tetragonal HfZrW$_2$Ge$_2$ [#107] was studied in PBEsol, where its bulk elastic modulus equals 182 GPa.

Within PBEsol, CaHfGa [P4/nmm] is found to have a bulk elastic modulus of 54 GPa.

Within PET-OMat-S (machine-learned potential), Ag2ZnIn2Se4S [Cm] is found to have a bulk elastic modulus of 47 GPa.

Within optPBE-vdW, tetragonal CsRbAu$_2$H$_6$ [#119] is found to have a bulk elastic modulus of 14 GPa.

Within EAM (force field), Au5Cu4 [I4/mmm] (remark: doubtful: it relaxed to a cell whose proportions differ from the given one's by over 8%) is found to have a bulk elastic modulus of 142 GPa.

Within SevenNet-0 (machine-learned potential), rhombohedral LaSc$_3$O$_6$ [#146] is found to have a bulk elastic modulus of 142 GPa.

Within r2SCAN, orthorhombic Ta$_2$NbCo$_6$Cu$_3$ [#71] is found to have a bulk elastic modulus of 237 GPa.

Within PET-OMat-S (machine-learned potential), tetragonal MgSc$_2$In [#123] is found to have a bulk elastic modulus of 59 GPa.

tetragonal CsRbNa$_2$Se$_2$ [#99] was studied in PET-MAD-S 1.6 (machine-learned potential), where its bulk elastic modulus equals 20 GPa.

Within PBEsol, monoclinic ZrWTi$_2$Si$_4$ [#6] is found to have a bulk elastic modulus of 174 GPa.

Within PBEsol, rhombohedral Sc$_4$Al$_3$N$_7$ [#160] is found to have a bulk elastic modulus of 229 GPa.

orthorhombic Al$_4$PAs$_2$Sb [#25] was studied in r2SCAN, where its bulk elastic modulus equals 73 GPa.

rhombohedral BaBiAsB$_2$O$_7$ [#146] was studied in PBEsol, where its bulk elastic modulus equals 83 GPa.

Within PET-OMat-S (machine-learned potential), monoclinic ZnBiS$_2$I [#12] is found to have a bulk elastic modulus of 23 GPa.

Within HSE06, tetragonal YCuMg$_5$ [#123] is found to have a bulk elastic modulus of 43 GPa.

Within SevenNet-l3i5 (machine-learned potential), CdIn2SiO6 [R-3] is found to have a bulk elastic modulus of 143 GPa.

Pd2AuAgSn [P3m1] was studied in MACE-MPA-0 (machine-learned potential), where its bulk elastic modulus equals 89 GPa.

tetragonal Rb$_2$Sc$_2$F$_4$Br$_3$Cl [#107] was studied in HSE06, where its bulk elastic modulus equals 41 GPa.

tetragonal Y$_2$CuAgC [#123] was studied in HSE06, where its bulk elastic modulus equals 92 GPa.

Within PBEsol, tetragonal Cs$_2$AuI [#123] is found to have a bulk elastic modulus of 13 GPa.

monoclinic Pb$_5$Se$_4$Te [#12] was studied in HISS, where its bulk elastic modulus equals 51 GPa.

Within PBEsol, hexagonal SrPt$_3$Ag$_2$ [#191] is found to have a bulk elastic modulus of 139 GPa.

Al4BNP4 [R3m] was studied in PET-OMAD-S (machine-learned potential), where its bulk elastic modulus equals 103 GPa.

orthorhombic CaZr$_2$SeO$_8$ [#65] was studied in HISS, where its bulk elastic modulus equals 206 GPa.